ordered In₀.₇₅Ga₀.₂₅Se₀.₅S₀.₅ [Cm]
functional: HISS
computed largest spacing between adjacent energy levels near the Fermi level: 2.396 eV
computed energy gap between occupied and unoccupied states: 2.396 eV

CoVO₄ (cobalt vanadium oxide) [C2/m], Hf substituting for vanadium, 1 in 6
functional: DFT-PBEsol
remark: doubtful
computed largest spacing between adjacent energy levels near the Fermi level: 0.204 eV

Ca₂ZrO₄ (calcium zirconium oxide) [Pbam]
functional: hybrid DFT (HSE06)
computed largest spacing between adjacent energy levels near the Fermi level: 5.514 eV
computed energy gap between occupied and unoccupied states: 5.514 eV

Li₂PdTeO₆ [R3]
functional: r2SCAN+rVV10
computed largest spacing between adjacent energy levels near the Fermi level: 2.353 eV
computed energy gap between occupied and unoccupied states: 2.353 eV

YbF3 [Pnma]
functional: hybrid DFT (HSE06)
remark: doubtful; 4f levels left out
computed largest spacing between adjacent energy levels near the Fermi level: 9.976 eV

ordered Sn₀.₂Si₀.₈ [C2/c], Bi substituting for Si (site 2 of 4), 1 in 24
functional: hybrid DFT (HSE06)
computed largest spacing between adjacent energy levels near the Fermi level: 0.382 eV
computed energy gap between occupied and unoccupied states: 0.000 eV

Fr₃TeSe [P3]
functional: DD-r2SCANH
computed largest spacing between adjacent energy levels near the Fermi level: 2.727 eV
computed energy gap between occupied and unoccupied states: 2.727 eV

hilgardite-1A (Ca₂H₂B₅O₁₀Cl) [P1], neutral O vacancy (site 2 of 10), 40-atom cell
functional: DFT-PBEsol
computed largest spacing between adjacent energy levels near the Fermi level: 3.705 eV
computed energy gap between occupied and unoccupied states: 3.705 eV